Computed values

WSi2 (001) [I4/mmm]/SrV2O6 (100) [Pnma] junction / r2SCAN+rVV10 / shortest distance across 1.61 Å / interface dipole -1.69 eV
Cu2ZnSnS4 (001) [I-4]/SrO2 (001) [I4/mmm] junction / r2SCAN+rVV10 / work of separation 0.488 J/m² / shortest distance across 2.01 Å / interface dipole 1.04 eV
RhSi (110) [P2_13]/Pt3Si (10-1) [C2/m] junction / r2SCAN+rVV10 / work of separation 3.13 J/m² / shortest distance across 2.31 Å / contact potential -0.163 eV
MgI2 on ZrSSe / r2SCAN+rVV10 with HSE06 band edges (remark: this method failed a lab check: barrier for holes) / hole barrier from the lower sheet into the upper 0.437 eV